First-principles data

r2SCAN+rVV10 run on bare CoSi2(111), ending in a Si-Co-Si trilayer, reaction MoF6 → MoF5* + F*, 1.10 nm² cell (remark: this method missed its lab check on barriers; a higher saddle may lie on the way; a lower path may exist; a structure isn't fully relaxed; includes a rearrangement of the surface; other bonds change too; the adsorbed molecule has a nearly broken bond; the saddle covers only part of the step; the saddle may be that of another motion) finished: barrier height measured from the adsorbed state = 0.64 eV